At the PBEsol level, Cr replacing vanadium in A15 AuV3 (sublattice concentration 1/24) (remark: doubtful) shows a total spin magnetic moment of the cell of 4.888 Bohr magnetons.

According to r2SCAN+D3(BJ), Sc replacing Ca in CaSrNI (R3m) (sublattice concentration 1/7) (remark: doubtful: the moment doesn't fit the electron count, so bands are partly filled on this k-mesh) has a total spin magnetic moment of the cell of 0.544 Bohr magnetons and a largest local magnetic moment (spin contribution) of 0.024 Bohr magnetons.

According to r²SCAN, Fe substituting for Ga in chalcopyrite CuGaSe2 (I-42d) (1 in 8) has a total spin magnetic moment of the cell of 5 Bohr magnetons and a largest local magnetic moment (spin contribution) of 3.618 Bohr magnetons.

At the r2SCAN+D3(BJ)-ATM level, N replacing O in BiBa3NaO6 (R-3c) (sublattice concentration 1/24) shows a total spin magnetic moment of the cell of 1 Bohr magnetons and a largest local magnetic moment (spin contribution) of 0.778 Bohr magnetons.

At the MS0 level, Lu substituting for Hf in HfZr2S4Se2 (P3m1) (1 in 4) (remark: doubtful) shows a total spin magnetic moment of the cell of 0.334 Bohr magnetons and a largest local magnetic moment (spin contribution) of 0.025 Bohr magnetons.

At the r²SCAN level, As replacing S in La2SrS2F4 (I4/mmm) (sublattice concentration 1/8) shows a total spin magnetic moment of the cell of 1 Bohr magnetons and a largest local magnetic moment (spin contribution) of 0.583 Bohr magnetons.

According to AM05, a neutral Cu vacancy (14-fold site) in Cu4TiMg (P4/mmm) (periodic cell with 24 atoms) (remark: doubtful) has a total spin magnetic moment of the cell of 1.132 Bohr magnetons.

At the PBEsol+SOC level, a neutral Sr vacancy in TlSr2SbO6 (R-3) (periodic cell with 30 atoms) (remark: doubtful: the moment doesn't fit the electron count, so bands are partly filled on this k-mesh) shows a total spin magnetic moment of the cell of 1.891 Bohr magnetons, a largest local magnetic moment (spin contribution) of 0.266 Bohr magnetons and a maximum absolute local orbital moment of 0.005 Bohr magnetons.

According to r²SCAN, a neutral Sn vacancy (site 1 of 3) in Sn3GeSi6 (Cm) (periodic cell with 30 atoms) (remark: doubtful: the moment doesn't fit the electron count, so bands are partly filled on this k-mesh) has a total spin magnetic moment of the cell of 1.407 Bohr magnetons and a largest local magnetic moment (spin contribution) of 0.224 Bohr magnetons.

At the r²SCAN level, W replacing Y (6-fold site) in VY2O5 (C2/c) (sublattice concentration 1/8) shows a total spin magnetic moment of the cell of 7 Bohr magnetons and a largest local magnetic moment (spin contribution) of 1.252 Bohr magnetons.

At the r²SCAN level, I substituting for S (site 2 of 2) in GdPS (Pnma) (1 in 16) (remark: doubtful) shows a total spin magnetic moment of the cell of 112.1 Bohr magnetons and a largest local magnetic moment (spin contribution) of 7.037 Bohr magnetons.

According to LDA, Cd substituting for Tl in Tl2ZrBr6 (C2/m) (1 in 8) has a total spin magnetic moment of the cell of 1 Bohr magnetons and a largest local magnetic moment (spin contribution) of 0.624 Bohr magnetons.

According to N12, a neutral Sb vacancy (site 5 of 7) in Al3Ga3InSb7 (P1) (periodic cell with 28 atoms) (remark: doubtful) has a total spin magnetic moment of the cell of 0.411 Bohr magnetons and a largest local magnetic moment (spin contribution) of 0.032 Bohr magnetons.

According to r²SCAN, a neutral Hf vacancy in HfVCo4 (F-43m) (24-atom cell) (remark: doubtful) has a total spin magnetic moment of the cell of 29.75 Bohr magnetons.

According to MS0, W replacing Nb in Co8Nb2TaTi (P-4m2) (sublattice concentration 1/4) (remark: doubtful) has a total spin magnetic moment of the cell of 21.1 Bohr magnetons.

At the PBEsol+SOC level, Ti replacing Sr in rock-salt strontium oxide (sublattice concentration 1/16) (remark: doubtful: the moment doesn't fit the electron count, so bands are partly filled on this k-mesh) shows a total spin magnetic moment of the cell of 1.779 Bohr magnetons, a largest local magnetic moment (spin contribution) of 1.074 Bohr magnetons and a maximum absolute local orbital moment of 0.064 Bohr magnetons.